Q: What does DFT (PBEsol) give for TaSbO5 in #12 (remark: doubtful: it includes the strain energy of another functional's geometry)?
A: The E_form is -2.1 eV per atom.

Task: estimate the DFT (PBE) result for a sheet of NbSnS4.
Answer: E_form -0.7 eV per atom

Task: estimate the PET-OMat-S (machine-learned potential) result for InMgB2C2 in #25.
Answer: E_form 0.4 eV per atom

Q: What does r²SCAN+rVV10 give for ordered MoS1.5Se0.5 in #25 (remark: doubtful: it includes the strain energy of another functional's geometry)?
A: The E_form is -1.0 eV per atom.

Q: What does DFT (PBEsol) give for VLiCs2S4 in #70?
A: The E_form is -1.2 eV per atom.

Q: What does RPBE give for CoPtB2 in #31 (remark: doubtful: it includes the strain energy of another functional's geometry)?
A: The E_form is -0.1 eV per atom.

Task: estimate the PET-OMAD-S (machine-learned potential) result for In2GaP2As in #156.
Answer: E_form -0.2 eV per atom

Q: What does PET-OMat-S (machine-learned potential) give for ordered InAs0.625Sb0.375 in #8?
A: The E_form is -0.2 eV per atom.